| formula | space group | system | functional | remark | result |
|---|---|---|---|---|---|
| MnAsSe4 | C2/m | free-standing 2D crystal, 1 ML | rVV10 | - | formation energy from the elements -0.12 eV/atom |
| Pt3Sb2 | Ibam | (110) surface, 22.3 Å film | DFT-LDA | doubtful: it includes the strain energy of another functional's geometry | specific surface energy 1.77 J m⁻² |
| Co-Pt-Rh compound Co2PtRh12 | I4/m | - | HSE06 hybrid DFT | - | formation energy from the elements -0.08 eV/atom |
| MgNiSi (magnesium nickel silicide) | P4/nmm | neutral antisite silicon on the magnesium sublattice (Si_Mg), calculated in a cell of 48 atoms | HSE12s | - | DOS within ~0.4 eV of EF 0.351 states/eV per atom |
| Ag2Sn3Se8 (silver tin selenide) | C2/m | indium at the tin position (In_Sn) (site 2 of 2), 1/6 substitution | DFT (PBEsol) | - | calculated gap between the highest occupied and lowest unoccupied levels 0.000 eV |
| K2HfTaO6 (potassium hafnium tantalum oxide) | Fm-3m | lanthanum at the potassium position (La_K), 1/8 substitution | DFT (PBEsol) | - | substitutional energy -7.97 eV |
| Ca3MgNb2N6 (calcium magnesium niobium nitride) | P1 | - | r2SCAN meta-GGA | - | formation energy from the elements -1.37 eV/atom |
| FeMoO4Cl | P4/nmm | - | TASK | not the ground state | largest atomic spin magnetic moment 4.194 μ_B |
| Ga2Al4N3P3 | Cm | neutral antisite phosphorus on the gallium sublattice (P_Ga) (4-fold site), 24-atom simulation cell, with respect to the elemental phases | r2SCAN meta-GGA | - | formation energy E_f 2.35 eV |
| YRu2GeSi(100) slab | I4mm | 8.3 Å thick layer | HSE06 hybrid DFT | - | calculated band gap 0.00 eV |
| Mg2HgZn2Se5 (magnesium mercury zinc selenide) | I-4m2 | iodine at the selenium position (I_Se) (next to 4 Mg), 1/25 substitution | r2SCAN meta-GGA | - | unit-cell edge length a 4.172 Å; c-axis length 29.84 Å; average distance from the dopant site to its 4 nearest neighbors 2.928 Å; lattice volume change on a per-atom basis 2.212 % |
| Au-Cu-Sn compound Au3Cu5Sn8 | P-3m1 | neutral hydrogen at an interstitial site (H_i), calculated in a cell of 48 atoms | DFT (PBEsol) | - | DOS within ~0.4 eV of EF 0.332 states/eV per atom |
| In7GaAs5Sb3 | R3m | neutral Ga-on-In antisite (site 1 of 7), 48-atom cell | r2SCAN meta-GGA | - | average outward displacement of the defect's nearest neighbors -0.138 Å; maximum atomic displacement in the host lattice 0.156 Å |
| CaIrAl4Si2 (calcium iridium aluminum silicide) | P4/mmm | lead at the silicon position (Pb_Si), 1/8 substitution | PET-OMat-S (machine-learned potential) | - | substitutional energy 1.29 eV |
| Mn-Pd-Cu compound MnPd4Cu4 | - | slab model of the (110) surface, ~11 Å thick, indexed on the ordered crystal's axes, outermost Cu replaced by Au | HSE06 hybrid DFT | - | calculated band gap 0.00 eV |
| Pt3AgCu8 | Pmmm | - | r2SCAN meta-GGA | - | DOS within ~0.4 eV of EF 0.414 states/eV per atom |
| BaAgSF(100) slab | P4/nmm | 8.4 Å thick layer | DFT (PBEsol) | - | E_vac − E_VBM 4.02 eV |
| Ba3V2O8 | R-3m | Zr substituting for Ba (6-fold site), 16.7% Zr | vdW-DF2 | - | net magnetic moment of the simulation cell (spin only) 2 μ_B |
| Ba-Ir-In compound BaIrIn2 | Cmcm | (001)-oriented surface, 12.1 Å thick layer | HSE06 hybrid DFT | - | calculated band gap 0.00 eV |
| IrMnO4 | I41md | neutral Ir-on-Mn antisite, 24-atom cell | PBEsol+DMFT | - | maximum dynamically screened moment of a d shell in the paramagnetic state 2.935 μ_B; maximum instantaneous local moment of a d shell 3.136 μ_B |
| ScCr2Te4 | C2/m | - | DFT (PBEsol) | - | atomic volume 25.0 Å3/atom |
| In-Sn compound In6Sn | R-3 | (11-20)-oriented surface, 14.0 Å thick layer | HSE06 hybrid DFT | doubtful | DOS within ~0.2 eV of EF 0.330 states/eV per atom |
| AgPS4 | P-1 | neutral sulfur vacancy (V_S) (site 2 of 4), calculated in a cell of 36 atoms | rev-vdW-DF2 | doubtful: the moment doesn't fit the electron count, so bands are partly filled on this k-mesh | net magnetic moment of the simulation cell (spin only) 0.828 μ_B; largest atomic spin magnetic moment 0.079 μ_B |
| Ca2W2N5 (calcium tungsten nitride) | C2/m | - | vdW-DF3-opt2 | doubtful: it includes the strain energy of another functional's geometry | formation energy from the elements -0.94 eV/atom |